CVW (Pmn2_1) by GGA-PBE → average volume per atom 12 Å^3/atom
CrMo3N2 (C2/m) by PET-OMat-S (machine-learned potential) → isotropic shear modulus μ (Hill approximation) 118.6 GPa, Hill-averaged Young's modulus 309.1 GPa, ν_VRH 0.303, vL (polycrystal) 6.899 km s⁻¹, polycrystalline transverse sound velocity 3.669 km s⁻¹, Debye temperature from elastic wave velocities 539.9 K